Simulation summary

## amorphous In-Ga-Zn-O (In:Ga:Zn = 3:2:1), O atom (bonded to 1 In and 2 Ga; 2.56 Å from the defect) at an O vacancy (charge +2; the missing O was bonded to 1 In, 1 Ga and 2 Zn; nearest metals In at 2.2 Å, Zn at 2.3 Å, Ga at 2.5 Å, Zn at 2.6 Å and In at 3.6 Å)
HSE06 on r2SCAN geometries results
remark: such values missed their lab check; a learned potential made the glass; includes a lasting rearrangement of the glass
quadrupole coupling C_Q of ¹⁷O: -4.84 MHz

## amorphous In-Ga-Zn-O (In:Ga:Zn = 2:3:1), O atom (bonded to 1 In and 2 Ga; 2.88 Å from the defect) at an O vacancy holding two H (charge +2; as one H on metal and a hydroxyl; the missing O was bonded to 1 In and 2 Ga; nearest metals Ga at 1.9 Å, In at 2.1 Å, Ga at 2.5 Å, In at 3.1 Å and Ga at 3.5 Å)
r2SCAN results
remark: such values missed their lab check; a learned potential made the glass
quadrupole coupling C_Q of ¹⁷O: 4.19 MHz
field-gradient asymmetry η: 0.47

## amorphous In-Ga-Zn-O (In:Ga:Zn = 1:3:2), O atom (bonded to 1 Ga and 3 Zn; 2.83 Å from the defect) at an O vacancy (charge 0; the missing O was bonded to 1 Ga and 3 Zn; nearest metals Zn at 1.2 Å, Ga at 1.4 Å, Zn at 3.0 Å, Zn at 3.2 Å and Ga at 3.2 Å)
LAK on r2SCAN geometries results
remark: such values missed their lab check; a learned potential made the glass; includes a lasting rearrangement of the glass
quadrupole coupling C_Q of ¹⁷O: -2.37 MHz

## amorphous indium-gallium oxide (1:2 In:Ga), O atom (bonded to 3 In and 1 Ga at 1.98 to 2.50 Å), quenched structure 7, no defects
r2SCAN with semicore states results
remark: such values missed their lab check; a learned potential made the glass
quadrupole coupling C_Q of ¹⁷O: 3.97 MHz